{"compound": "indium orthoniobate (InNbO4)", "space_group": "I41md, tetragonal", "method": "r2SCAN", "lowest optical phonon at the zone centre (negative if imaginary) [cm⁻¹]": 26.38}